When trigonal Cu2ScGaO4 in P-3m1 is calculated with SevenNet-0+D3(BJ) (machine-learned potential), the VRH shear modulus G is 36.11 GPa, the isotropic Young's modulus in the Voigt–Reuss–Hill (VRH) scheme is 99.65 GPa, the second-order elastic constant C11 is 179.5 GPa, the second-order elastic constant C12 is 79.63 GPa, the second-order elastic constant C13 is 101.0 GPa and the second-order elastic constant C33 is 417.0 GPa.
We ran GW (G0W0@PBE) on anatase-type tin dioxide (-4.5% biaxial strain in the (100) plane) and found that its calculated bandgap energy is 3.87 eV. Measurements on SnO2 (P42/mnm) find a band gap of 3.5 eV (n-type electrode).
When an atomically thin sheet of MnFeP2O6 is calculated with PBEsol, the total magnetic moment per atom is 0.90 μB per atom.
We ran PBE on hexagonal CoBC in P-6m2 and found that its volume is 7.8 Å3/atom.